compound; symmetry; theory; remark; net spin moment [Bohr magnetons per atom]
BaLa4Ir2Sn; I4/mcm; PBE; -; 0.00
monoclinic BaSiB2O6; C2/c, #15; r²SCAN; -; 0.00
cubic BeCaK2F6; Fm-3m, #225; r²SCAN; -; 0.00
rhombohedral Ni5Ca3O12; R3, #146; r²SCAN; the magnetic order is undecided; 0.10
cubic RhTi3; Pm-3n, #223; r²SCAN; the magnetic order is undecided; 0.10
monoclinic Mn2ZnF6; C2/m, #12; r²SCAN; -; 0.56
orthorhombic MgFeC4N4; Cmmm, #65; r²SCAN; -; 0.00
triclinic AlYBa2Se5; P-1, #2; r²SCAN+rVV10; -; 0.00
TlFeSe2; F222; r²SCAN; -; 0.00
rhombohedral MoNbFeO7; R3, #146; r²SCAN; -; 0.00
Ga2SbAs; I-42d; r²SCANh; -; 0.00
tetragonal USb2; P4/nmm, #129; r²SCAN; -; 0.00
Hg2WMoF6; Fm-3m; PBE; -; 0.00
orthorhombic Pd2Er3B14; Cmmm, #65; r²SCAN; 4f moments left out; 0.00
Tl6SnI10; R3; r²SCAN+rVV10; -; 0.00
rhombohedral RhFe3Sc2; R-3m, #166; r²SCAN; -; 1.10
tetragonal Th4BiPbN4; P4/mmm, #123; r²SCAN+rVV10; -; 0.00
trigonal Ti2Sc2C; P-3m1, #164; r²SCAN; the magnetic order is undecided; 0.00
CdI2-type TiTe2; -; r²SCAN; -; 0.00
tetragonal BiBe3Ni5Te; P4/nmm, #129; r²SCAN+rVV10; -; 0.00
Sc8Ru; P-62m; PBEsol; -; 0.00
triclinic V5Li2O13; P1, #1; r²SCAN+U; the magnetic order is undecided; 0.05
monoclinic AlNiCu2O4; P2/m, #10; r²SCAN+U; -; 0.12
monoclinic C6P2O5; C2, #5; r²SCAN; -; 0.00